triclinic InAg3La3 in P-1, neutral La interstitial, 28 atoms per supercell, pure elements as reference; GGA-PBEsol; E_form 0.50 eV